{"compound": "VTeI", "space_group": "#11", "system": "ultrathin sheet, 2L", "method": "r2SCAN+D3(BJ)", "magnetic moment per atom [Bohr magnetons per atom]": 0.67}
{"compound": "La2Ni3MnSi4", "space_group": "#115", "method": "N12", "magnetic moment per atom [Bohr magnetons per atom]": 0.24}
{"compound": "Pd2NiAu(1 1 0) surface", "space_group": "#123", "system": "film thickness 7.9 Å", "method": "PBEsol", "magnetic moment per atom [Bohr magnetons per atom]": 0.36}
{"compound": "FeNi2", "space_group": "I41/amd", "system": "(101) surface, 10.3 Å film", "method": "PBEsol", "magnetic moment per atom [Bohr magnetons per atom]": 1.37}
{"compound": "ZrNb2CrC4(11-20) surface", "space_group": "#160", "system": "film thickness 7.9 Å", "method": "r2SCAN", "remark": "doubtful", "magnetic moment per atom [Bohr magnetons per atom]": 0.04}
{"compound": "ErIr2Si2(1 0 0) surface", "space_group": "#139", "system": "film thickness 4.0 Å", "method": "r2SCAN", "magnetic moment per atom [Bohr magnetons per atom]": 0.63}
{"compound": "MoFePtNi", "system": "(100) slab, with a thickness of about 7 Å", "method": "r2SCAN", "remark": "doubtful", "magnetic moment per atom [Bohr magnetons per atom]": 0.60}
{"compound": "LaCoAs2", "space_group": "#129", "method": "HSE06", "magnetic moment per atom [Bohr magnetons per atom]": 0.19}
{"compound": "CoCr2Se4", "space_group": "C2/m", "system": "(110) surface, 10.2 Å film", "method": "r2SCAN+rVV10", "magnetic moment per atom [Bohr magnetons per atom]": 1.00}
{"compound": "RhCo3Ni2(11-20) surface", "space_group": "#156", "system": "film thickness 3.8 Å", "method": "HSE06", "magnetic moment per atom [Bohr magnetons per atom]": 1.47}
{"compound": "Ba4HfRu3O12", "space_group": "#166", "method": "N12", "magnetic moment per atom [Bohr magnetons per atom]": 0.19}
{"compound": "Mn4Fe2GeSi", "space_group": "P-4m2", "method": "PBEsol", "remark": "doubtful", "magnetic moment per atom [Bohr magnetons per atom]": 0.51}
{"compound": "Pd2Ni6N", "system": "(111) film, about 8 Å thick (on the ordered crystal's own axes), with Cu for the outermost Ni", "method": "HSEsol", "magnetic moment per atom [Bohr magnetons per atom]": 0.30}
{"compound": "Sb2CrS6", "space_group": "C2/m", "system": "sheet, 2 layers", "method": "r2SCAN+rVV10", "magnetic moment per atom [Bohr magnetons per atom]": 0.26}
{"compound": "V2MnPd8", "system": "(100) slab, slab thickness of about 13 Å, indexed in the ordered cell, Pd atoms nearest the surface replaced with Au", "method": "PBEsol", "remark": "doubtful", "magnetic moment per atom [Bohr magnetons per atom]": 0.48}
{"compound": "Sr2FeNbO6(0 1 0) surface", "space_group": "#14", "system": "film thickness 5.6 Å", "method": "PBEsol", "remark": "not the ground state", "magnetic moment per atom [Bohr magnetons per atom]": 0.50}
{"compound": "RbUO3", "space_group": "Pm-3m", "method": "PBEsol", "magnetic moment per atom [Bohr magnetons per atom]": 0.20}
{"compound": "SrMoF6", "space_group": "#87", "method": "AM05", "magnetic moment per atom [Bohr magnetons per atom]": 0.25}
{"compound": "KCrOsO6(11-20) surface", "space_group": "#149", "system": "film thickness 10.2 Å", "method": "r2SCAN", "remark": "not the ground state", "magnetic moment per atom [Bohr magnetons per atom]": 0.22}
{"compound": "HfV2SnS8", "space_group": "#6", "system": "ultrathin sheet, 1L nanosheet", "method": "r2SCAN", "magnetic moment per atom [Bohr magnetons per atom]": 0.17}
{"compound": "CrGe", "system": "(10-10) slab, thickness ≈ 12 Å, Sn substituted for the outermost Ge", "method": "PBEsol", "magnetic moment per atom [Bohr magnetons per atom]": 0.03}
{"compound": "SmCuSb2", "space_group": "#129", "method": "PBEsol+SOC", "magnetic moment per atom [Bohr magnetons per atom]": 1.38}
{"compound": "GdFe2B2(1 0 1) surface", "space_group": "#139", "system": "film thickness 10.0 Å", "method": "rev-vdW-DF2+U+SOC", "magnetic moment per atom [Bohr magnetons per atom]": 1.55}
{"compound": "MnCoPtAl(1 1 0) surface", "space_group": "#216", "system": "film thickness 8.4 Å", "method": "LDA", "magnetic moment per atom [Bohr magnetons per atom]": 1.16}